Computed values

Formula, Space group, Case, Theory, Result
Rh4Fe3Ge, "P4/mmm, No. 123", at p = 8 GPa, TASK, magnetization M 1.62 Bohr magnetons per atom
V2ZrS4Se2, "P-3m1, No. 164", (0001)-plane biaxial strain: -1.5%, rVV10, out-of-plane strain ε⊥ for the (0001) orientation 1.041 %